Simulation summary

Hf2Ni2AlSb [I-42d] (temperature: 300, doping: 20) was studied in scattering in proportion to the density of states in r²SCAN with spin-orbit coupling, where its S (n-type, 10²⁰ cm⁻³, 300 K, τ ∝ 1/DOS) equals -102 μV K⁻¹ and its thermoelectric power for 10²⁰ holes/cm³ at 300 K in the DOS scattering model equals 186 μV K⁻¹. Within scattering in proportion to the density of states in r²SCAN with spin-orbit coupling, As2Ir [#43] (temperature: 300, doping: 20) is found to have a S (n-type, 10²⁰ cm⁻³, 300 K, τ ∝ 1/DOS) of -149 μV K⁻¹ and a thermoelectric power for 10²⁰ holes/cm³ at 300 K in the DOS scattering model of 152 μV K⁻¹.